DFT results

ordered W0.4Mo0.6 (C2/m), on the lattice of Nb2Mo3 by DFT-r2SCAN -> density of states within about 0.2 eV of the Fermi energy 0.496 states/eV per atom
Zr2ZnO (Cmcm) by N12 -> density of states within about 0.2 eV of the Fermi energy 0.485 states/eV per atom
Ti2Mo2Ru (I4/mmm), +1.2% uniaxial strain along [100] by DFT-PBEsol -> density of states within about 0.2 eV of the Fermi energy 0.485 states/eV per atom, strain energy 2.163 meV/atom, uniaxial normal stress (compression negative) 4.313 GPa
Sc2Pd2Pb (P4/mbm), -3% biaxial strain in the (110) plane by DFT-PBEsol (remark: doubtful) -> density of states within about 0.2 eV of the Fermi energy 0.436 states/eV per atom
Cu2NiAl3 (P4/mmm), on the lattice of Ru2NiAl3 by DFT-r2SCAN -> density of states within about 0.2 eV of the Fermi energy 0.198 states/eV per atom
Li2SnP2 (P-3m1) by DFT-PBEsol -> density of states within about 0.2 eV of the Fermi energy 0.152 states/eV per atom
CoPtPdNi5 (P4/mmm) by DFT-PBEsol -> density of states within about 0.2 eV of the Fermi energy 1.412 states/eV per atom, near-EF spin polarization -69.46 %, max. atomic spin moment ms 1.861 μB, orbital moment of the most magnetic element 0.086 μB
cubic Sc3In by DFT-HSE06 -> density of states within about 0.2 eV of the Fermi energy 1.401 states/eV per atom, mean carrier speed at the Fermi energy 2.685 10⁵ m/s, GH 27.38 GPa, VRH-averaged elastic modulus E 72.13 GPa, C11 87.57 GPa, C12 54.92 GPa
MnCoAl (I4mm) by DFT-HSE06 -> density of states within about 0.2 eV of the Fermi energy 0.216 states/eV per atom, near-EF spin polarization 15.44 %, max. atomic spin moment ms 3.935 μB
MnIn2 (P4/mmm) by DFT-r2SCAN -> density of states within about 0.2 eV of the Fermi energy 0.533 states/eV per atom, mean carrier speed at the Fermi energy 6.654 10⁵ m/s, near-EF spin polarization -20.61 %, GH 31.73 GPa, VRH-averaged elastic modulus E 78.22 GPa, C11 100.6 GPa
MgCo2B2 (I4/mmm) by HSE12s -> density of states within about 0.2 eV of the Fermi energy 0.105 states/eV per atom, GH 115.1 GPa, VRH-averaged elastic modulus E 278.9 GPa, C11 329.4 GPa, C12 83.25 GPa, C13 103.3 GPa
BaRuSbO6 (P312) by DFT (LDA) -> density of states within about 0.2 eV of the Fermi energy 0.404 states/eV per atom, near-EF spin polarization 55.96 %, max. atomic spin moment ms 1.637 μB
Ba2CuPd3Zn4 (C222) by DFT-PBEsol -> density of states within about 0.2 eV of the Fermi energy 0.462 states/eV per atom
Sr4AgCu3 (Pmm2), +0.5% uniaxial strain along [100] by BEEF-vdW -> density of states within about 0.2 eV of the Fermi energy 0.572 states/eV per atom
Ti2CoCu (P4/mmm) by r2SCAN+rVV10 (remark: doubtful) -> density of states within about 0.2 eV of the Fermi energy 0.627 states/eV per atom, mean carrier speed at the Fermi energy 3.269 10⁵ m/s, max. atomic spin moment ms 1.511 μB
ScAg5 (C2/m), +2% biaxial strain in the (010) plane, other dimensions held by DFT-PBEsol -> density of states within about 0.2 eV of the Fermi energy 0.479 states/eV per atom, strain energy 8.996 meV/atom, half-trace of the in-plane stress tensor (compression negative) 3.930 GPa
V4Mn5 (I4/mmm), +1.5% shear strain between [001] and [100] by DFT-r2SCAN -> density of states within about 0.2 eV of the Fermi energy 0.853 states/eV per atom, strain energy 0.855 meV/atom, shearing stress 1.496 GPa
AuAl8 (I4/mmm) by LAK -> density of states within about 0.2 eV of the Fermi energy 0.300 states/eV per atom
D022 VPt3 (I4/mmm) by WC -> density of states within about 0.2 eV of the Fermi energy 0.934 states/eV per atom, mean carrier speed at the Fermi energy 3.095 10⁵ m/s, near-EF spin polarization 31.02 %, max. atomic spin moment ms 0.615 μB; vs experimental value: VPt3 (phase not stated): ordered moment = 1 μB (for V, 1.7 K, atomically ordered)
Ti2FeCo2 (Immm) by vdW-DF2 -> density of states within about 0.2 eV of the Fermi energy 1.200 states/eV per atom, near-EF spin polarization -16.23 %, max. atomic spin moment ms 1.171 μB
Mo5Rh3Ni2 (Cm), at 10 GPa by vdW-DF2 -> density of states within about 0.2 eV of the Fermi energy 0.898 states/eV per atom
Pt2Al3 (P-3m1) by DFT (LDA) -> density of states within about 0.2 eV of the Fermi energy 0.170 states/eV per atom
W2GePt3 (Cm) by DFT-PBEsol -> density of states within about 0.2 eV of the Fermi energy 0.573 states/eV per atom
Ba3Mg4La (P4/mmm) by rMS-RPBEl -> density of states within about 0.2 eV of the Fermi energy 0.857 states/eV per atom
TaMo6Cr (Cmmm) by DFT-HSE06 -> density of states within about 0.2 eV of the Fermi energy 0.471 states/eV per atom, GH 122.8 GPa, VRH-averaged elastic modulus E 320.4 GPa, Hill-averaged Poisson ratio 0.304, vL (polycrystal) 6.294 km s⁻¹, S-wave velocity of the polycrystalline material 3.337 km s⁻¹
CoPt2 (I4/mmm), +2% biaxial strain in the (001) plane by WC -> density of states within about 0.2 eV of the Fermi energy 0.968 states/eV per atom, mean carrier speed at the Fermi energy 4.097 10⁵ m/s, near-EF spin polarization -50.30 %, max. atomic spin moment ms 1.982 μB
TiMoN (I4_1md), +2% uniaxial strain along [110] by DFT-r2SCAN -> density of states within about 0.2 eV of the Fermi energy 0.694 states/eV per atom, strain energy 4.297 meV/atom, uniaxial normal stress (compression negative) 5.897 GPa
TaRuGe (P-6m2) by revTPSS -> density of states within about 0.2 eV of the Fermi energy 0.478 states/eV per atom, mean carrier speed at the Fermi energy 6.062 10⁵ m/s
RhPdBi (P4/nmm) by DFT-PBEsol -> density of states within about 0.2 eV of the Fermi energy 0.532 states/eV per atom
Ti5Ge (P-62m) by r2SCAN+rVV10 -> density of states within about 0.2 eV of the Fermi energy 1.067 states/eV per atom
Fe2PtPdNi4 (Pmm2) by DFT-r2SCAN -> density of states within about 0.2 eV of the Fermi energy 0.622 states/eV per atom, near-EF spin polarization -55.18 %, max. atomic spin moment ms 3.322 μB
Ru4CuAl5 (P4/mmm), -1.5% uniaxial strain along [100] by DFT-r2SCAN -> density of states within about 0.2 eV of the Fermi energy 0.569 states/eV per atom, strain energy 2.088 meV/atom, uniaxial normal stress (compression negative) -3.464 GPa